Calculated properties

## rhombohedral ZnIn$_{2}$GeO$_{6}$ (R3), -2.4% strain along [0001], no Poisson relaxation
evGW0@r2SCAN results
theoretical minimum direct band gap: 3.823 eV

## tetragonal intermetallic Ta$_{2}$Mn$_{3}$Al (P4/mmm)
DFT-r2SCAN results
theoretical band gap E$_{g}$: 0.00 eV

## triclinic intermetallic Ba$_{8}$Cu$_{3}$Au$_{3}$Zn$_{2}$ (P1)
SG4 results
remark: doubtful: it includes the strain energy of another functional's geometry
E$_{rel}$ (reference: Fmm2 ordering, 100% unlike pairs): 4.399 meV atom⁻¹

## rhombohedral indium aluminum phosphide InAl$_{6}$P$_{7}$ (R3m), uniaxial strain ∥ [11$\bar{2}$0]: +2%
DFT-r2SCAN results
mean atomic volume: 21.4 Å³/atom

## Au4Ga3Bi3 (P3m1)
PET-OMAD-S (machine-learned potential) results
modulus of rigidity (Hill average): 9.04 GPa
polycrystalline Young's modulus (Hill): 26.10 GPa
elastic modulus C$_{11}$: 98.57 GPa
elastic modulus C$_{12}$: 69.99 GPa
elastic modulus C$_{13}$: 64.53 GPa
elastic modulus C$_{33}$: 94.85 GPa

## tetragonal tungsten molybdenum silicide W$_{2}$MoSi$_{2}$ (P4/mbm)
DFT-PBEsol results
lowest ω$_{opt}$(Γ) (< 0 if imaginary): 59.98 1/cm

## trigonal BaScO$_{6}$I (P312), with the lattice vectors of BaGdO$_{6}$I
DFT-PBEsol results
average nearest-neighbor distance ⟨d$_{NN}$⟩: 2.047 Å
average nearest-neighbor distance at the 6-coordinate Sc site: 2.187 Å

## cubic intermetallic W$_{3}$Pt (Pm$\bar{3}$n), with the lattice vectors of V$_{3}$Pt
DFT-r2SCAN results
average nearest-neighbor distance ⟨d$_{NN}$⟩: 2.462 Å
average nearest-neighbor distance at the 14-coordinate W site: 2.780 Å

## cubic scandium bismuth nitride Sc$_{3}$BiN (Pm$\bar{3}$m), with the lattice vectors of Sc$_{3}$InN
DFT-r2SCAN results
electronic DOS in a window of about ±0.2 eV centered on the Fermi energy: 0.763 states/eV per atom
modulus of rigidity (Hill average): 56.95 GPa
polycrystalline Young's modulus (Hill): 147.2 GPa
elastic modulus C$_{11}$: 191.7 GPa
elastic modulus C$_{12}$: 81.14 GPa
elastic modulus C$_{44}$: 58.09 GPa

## monoclinic CaIn$_{2}$SiO$_{6}$ (Cc), -3.6% biaxial strain in (001), no Poisson relaxation
DFT-r2SCAN results
strain energy per atom: 27.27 meV atom⁻¹
average in-plane normal stress (+ tensile, − compressive): -9.577 GPa

## inverse Heusler Mn2CoGe (F-43m), +2.4% uniaxial strain along [110]
MACE-MPA-0 (machine-learned potential) results
strain energy per atom: 4.553 meV atom⁻¹
uniaxial tensile stress (negative in compression): 5.114 GPa

## Ca2Co3Zn (R-3m), on the lattice of Ca2Rh3Zn
DFT (LDA) results
electronic DOS in a window of about ±0.2 eV centered on the Fermi energy: 1.141 states/eV per atom
spin polarisation in the vicinity of the Fermi level: -69.63 %
largest local magnetic moment (spin contribution): 1.161 μB

## orthorhombic intermetallic AgCu$_{4}$PdSn$_{2}$ (Pmm2)
DFT-r2SCAN results
electronic DOS in a window of about ±0.2 eV centered on the Fermi energy: 0.294 states/eV per atom

## triclinic C$_{4}$H$_{5}$NO$_{4}$S (P$\bar{1}$), (100) in-plane biaxial strain of +2%
r2SCAN+D3(BJ) results
remark: doubtful
harmonic average of the effective mass of holes over crystal directions: 7.172 m0

## tetragonal In$_{3}$GaAs$_{3}$Bi (P4/mmm)
r2SCAN+rVV10 results
reflectance R at λ = 589 nm: 65.36 %
refractive index at 589 nm: 4.263
refractive index at 193 nm: 1.127
extinction coefficient at 193 nm: 1.826

## NbAs2 (C2/m), -1.2% biaxial strain in the (001) plane
DFT-r2SCAN results
maximum distance from Nb to its first-shell neighbors: 3.374 Å
lattice strain perpendicular to the (001) planes: 0.704 %

## tetragonal hafnium niobium cobalt silicide HfNbCoSi$_{2}$ (I$\bar{4}$m2)
DFT-PBEsol results
density: 8.398 g/cc
average nearest-neighbor distance ⟨d$_{NN}$⟩: 2.487 Å
lattice parameter a: 3.583 Å
cell parameter along the c axis: 11.90 Å
average nearest-neighbor distance at the 8-coordinate Nb site: 2.781 Å

## Hg5STe4 (Imm2), +3% biaxial strain in the (010) plane, other dimensions held
DFT-r2SCAN results
strain energy per atom: 16.48 meV atom⁻¹
average in-plane normal stress (+ tensile, − compressive): 2.470 GPa

## monoclinic C$_{16}$H$_{6}$F$_{4}$N$_{2}$O$_{2}$ (P2$_{1}$/c), under 2 GPa pressure
optPBE-vdW results
remark: doubtful
harmonic average of the effective mass of holes over crystal directions: 4.098 m0

## rhombohedral nickel cobalt germanide NiCo$_{4}$Ge$_{2}$ (R$\bar{3}$m), (0001) in-plane biaxial strain of +1.5%
DFT-PBEsol results
lattice strain perpendicular to the (0001) planes: -0.881 %

## platinum oxide PtO$_{2}$, isolated sheet
DFT (LDA) results
conduction band minimum below the vacuum level: 5.46 eV

## Hf4CoP (P4/mcc), -0.75% uniaxial strain along [001]
DFT-PBEsol results
mean atomic volume: 17.2 Å³/atom

## tetragonal iron silver oxide FeAgO$_{4}$ (I$\bar{4}$), +1.6% biaxial strain in (100), no Poisson relaxation
r2SCAN+rVV10 results
electronic DOS in a window of about ±0.2 eV centered on the Fermi energy: 0.370 states/eV per atom
spin polarisation in the vicinity of the Fermi level: 64.82 %
largest local magnetic moment (spin contribution): 1.099 μB

## In2Al2NAs3 (P-4m2)
DFT-PBEsol results
heat of formation: -0.17 eV per atom

## orthorhombic lutetium fluoride LuF$_{3}$ (Pmmn)
mTASK results
theoretical minimum direct band gap: 9.965 eV

## monoclinic neptunium silicide NpSi (P2$_{1}$/m)
DFT-PBEsol results
interaxial angle β in the conventional cell: 90.39 °

## triclinic lanthanum palladium platinum silicide La$_{4}$PdPt$_{3}$Si$_{4}$ (P1), P1-type ordering
DFT-r2SCAN results
density: 8.452 g/cc
average nearest-neighbor distance ⟨d$_{NN}$⟩: 2.694 Å
lattice parameter a: 7.904 Å
b-axis lattice constant: 8.553 Å
cell parameter along the c axis: 8.554 Å

## tetragonal intermetallic TiMo$_{5}$Ir$_{2}$ (P$\bar{4}$m2)
MS2 results
remark: doubtful: it includes the strain energy of another functional's geometry
heat of formation: -0.21 eV per atom

## Pb2CN2Cl2 (C2/m)
DFT (LDA) results
theoretical band gap E$_{g}$: 2.15 eV

## monoclinic sodium cobalt nickel oxide Na$_{2}$CoNiO$_{4}$ (C2/m), [100], [010] shear strain component = +1.8%
DFT-PBEsol results
total magnetic moment per atom: 0.12 Bohr magnetons per atom

## rhombohedral intermetallic Ti$_{7}$Cr$_{6}$ (R$\bar{3}$m)
SCAN+rVV10 results
remark: doubtful: it includes the strain energy of another functional's geometry
heat of formation: 0.12 eV per atom

## orthorhombic lanthanum nickel oxide LaNiO$_{3}$ (Imma), (001) in-plane biaxial strain of -1.5%
DFT-r2SCAN results
lattice parameter a: 5.298 Å
b-axis lattice constant: 7.464 Å
cell parameter along the c axis: 5.537 Å
density: 7.450 g/cc
average nearest-neighbor distance ⟨d$_{NN}$⟩: 2.016 Å
shortest Ni nearest-neighbour distance: 1.894 Å
experimental value: unstrained LaNiO3 (rhombohedral, R-3c): density = 7.219 g/cm³